Simulation summary

crystal	symmetry	system	theory	remark	magnetic moment [Bohr magnetons per atom]	observed
NiPtFe2	No. 12	-	RPBE	-	1.64	-
MnNbP	No. 62	ε_[010] = -3%, uniaxial	DFT (PBEsol)	-	0.38	-
Ni2FeCrP2	No. 189	-	DFT (PBE)	-	0.58	-
WNiSrBaO6	No. 216	ε_[001] = +0.8%, uniaxial	PBEsol+U	-	0.20	-
NiFe3O6	No. 7	-	PBE+U	-	0.00	-
ZrFePd	Imma	-	SCAN	-	0.64	-
hcp Co	-	under 20 GPa pressure	DFT (PBEsol)	-	1.51	Co (P63/mmc) at ambient pressure: saturation moment per atom = 1.7 μB (0 K)
RuK2Cl3Br3	No. 160	under biaxial strain of +1% in the (0001) plane	revPBE	-	0.22	-
NdMg4Ca	No. 160	-	DFT (PBEsol)	-	0.00	-
AuCr2RuO4	C2/m	-	r2SCAN meta-GGA	not the ground state	1.02	-
CdMnC2O6	No. 148	fixed MnFeC2O6 cell	HSE03	-	0.50	-
spherocobaltite (CoCO3)	-	-	B3LYP	-	0.00	-